DFT results

With PBEsol, we obtain for Heusler LiPd2Ga (Fm-3m) a cell volume per atom of 13.3 Å³ per atom.

With r2SCAN, we obtain for the sodium molybdenum telluride NaMo6Te8 (R-3) a cell volume per atom of 25.6 Å³ per atom.